First-principles data

[DFT (LDA)] GaAl2SbAs2 in I-4m2: ΔE_f = -0.28 eV atom⁻¹
[DFT-r2SCAN] CuNbO3 in R-3c (remark: doubtful: it includes the strain energy of another functional's geometry): ΔE_f = -2.02 eV atom⁻¹
[DFT-PBE] Nd3FeP2 in Pnma: ΔE_f = -0.95 eV atom⁻¹
[RPBE+D3] Si2CO6 in C222 (remark: doubtful: it includes the strain energy of another functional's geometry): ΔE_f = -1.89 eV atom⁻¹
[LAK] Zr3Se4Te2 in P-3m1 (remark: doubtful: it includes the strain energy of another functional's geometry): ΔE_f = -1.23 eV atom⁻¹
[DFT (LDA)] rock salt NbC in Fm-3m: ΔE_f = -0.66 eV atom⁻¹; vs measured: formation enthalpy = -33.6 kcal/mol (cubic)
[DFT-r2SCAN] RuO2 in I41/amd: ΔE_f = -1.00 eV atom⁻¹; vs measured: RuO2 (tetragonal, P42/mnm): formation enthalpy = -305 kJ/mol (298 K)
[PET-OMat-S (machine-learned potential)] CuInSTe in I212121: ΔE_f = -0.35 eV atom⁻¹
[PET-MAD-S 1.6 (machine-learned potential)] AlGa5As6 in P31m: ΔE_f = -0.46 eV atom⁻¹
[DFT (LDA)] H2CdO2 in P3m1: ΔE_f = -1.07 eV atom⁻¹; vs measured: H2CdO2 (hexagonal, P-3m1): formation enthalpy = -560.7 kJ/mol (298 K)
[DFT-PBE] In2GaAs2Sb in P3m1: ΔE_f = -0.17 eV atom⁻¹
[DFT-PBE] TiCoPtCu in Pmmm: ΔE_f = -0.46 eV atom⁻¹